First-principles data

Calculations on GaPSiS (space group P3m1, no. 156) with rev-vdW-DF2 yield a bulk modulus B of 37 GPa.

Calculations on MgCoO2 (space group P4/mmm, no. 123) with rigid-ion Morse (force field) (remark: not the ground state) yield a bulk modulus B of 164 GPa.

Calculations on AlB2N2P (space group I-4m2, no. 119) with PET-OMAD-S (machine-learned potential) yield a bulk modulus B of 205 GPa.

With PET-OMat-S+D3(BJ) (machine-learned potential), we obtain for CsSiS3 (space group P-1, no. 2) a bulk modulus B of 27 GPa.

With DFT (PBEsol), we obtain for Cd4HgS4Te (space group Imm2) a bulk modulus B of 56 GPa.

With DFT (PBEsol), we obtain for TaZrMoP3 (space group R3, no. 146) a bulk modulus B of 193 GPa.

With PET-MAD-S 1.6 (machine-learned potential), we obtain for InGa2AlSb4 (space group R3m, no. 160) a bulk modulus B of 47 GPa.

Calculations on ZrWMo (space group I4mm, no. 107) with MACE-MPA-0 (machine-learned potential) yield a bulk modulus B of 208 GPa.

Calculations on TaPtCoAl (space group P4mm, no. 99) with PET-OMat-S (machine-learned potential) yield a bulk modulus B of 205 GPa.

Calculations on Sc2TiNbO7 (space group Cm, no. 8) with PET-OMat-S (machine-learned potential) yield a bulk modulus B of 117 GPa.

With DFT (PBEsol), we obtain for MnAlPb (space group I4mm, no. 107) a bulk modulus B of 59 GPa.

With DFT (PBEsol), we obtain for NbV3Ni2 (space group Fmm2, no. 42) a bulk modulus B of 212 GPa.

Calculations on Cs3LiMoWO8 (space group P3m1, no. 156) with PET-OMat-S (machine-learned potential) yield a bulk modulus B of 17 GPa.

With PET-OMat-S (machine-learned potential), we obtain for Mg3Au4Al (space group P4/mmm, no. 123) a bulk modulus B of 86 GPa.

Calculations on K3CdH5 (space group I4/mcm, no. 140) with MACE-MPA-0 (machine-learned potential) yield a bulk modulus B of 23 GPa.

With PET-MAD-S 1.6+D3(BJ) (machine-learned potential), we obtain for AsSCl (space group P3m1, no. 156) a bulk modulus B of 26 GPa.

With PET-MAD-S 1.6 (machine-learned potential), we obtain for HgGa4Bi4Se (space group R3m, no. 160) a bulk modulus B of 43 GPa.

Calculations on HfTaTi2N4 (space group Pmmm) with DFT (PBEsol) yield a bulk modulus B of 305 GPa.

Calculations on Rb2Pd3Se4 (space group Fmmm) with DFT (PBEsol) yield a bulk modulus B of 21 GPa.

With DFT (PBEsol), we obtain for TaMo3Au2 (space group Amm2, no. 38) a bulk modulus B of 234 GPa.

With GFN1-xTB (tight binding), we obtain for ordered In0.2Ga0.8P (space group I-4, no. 82) a bulk modulus B of 72 GPa.

Calculations on ZrSnPt6 (space group Fm-3m) with DFT (r2SCAN) yield a bulk modulus B of 232 GPa.

Calculations on Rh3Ni (space group P-6m2, no. 187) with DFT (PBEsol) (remark: not the ground state; doubtful) yield a bulk modulus B of 275 GPa.

Calculations on Heusler TiAu2In with DFT (PBEsol) yield a bulk modulus B of 144 GPa.